* S substituting for Al at the Σ3 (111)[1-10] symmetric tilt grain boundary in CsCl-type RuAl, 1.62 solute atoms per nm²: DFT-r2SCAN smallest distance between an sulfur atom and any ruthenium atom 2.29 Å, Bader charge qB of the S impurity -0.61 e, solute-induced expansion normal to the boundary (relative to the clean boundary) 0.00 Å